Computed values

InGaZnO4 (amorphous, quench rate = 3 K/ps), H atom (neighbours In at 1.77 Å (which has 3 O), Ga at 1.94 Å (4 O); nearest O at 2.30 and 2.65 Å) at an O vacancy holding one H (charge 0; as H on metal; the missing O was bonded to 3 In; nearest metals In at 2.1 Å, In at 2.1 Å, In at 2.2 Å, Zn at 2.9 Å and Ga at 3.5 Å)
functional: HSE06 on r2SCAN geometries
remark: not checked against measurements; a learned potential made the glass; it may ionize in a larger cell; this form is never the stable one in HSE06
isotropic hyperfine constant A_iso of ¹H: 101 MHz
¹H hyperfine coupling tensor principal component (smallest in magnitude): 98.0 MHz
principal value of A(¹H) with the second-largest magnitude: 100 MHz
principal hyperfine parameter Aii of ¹H (largest in magnitude): 104 MHz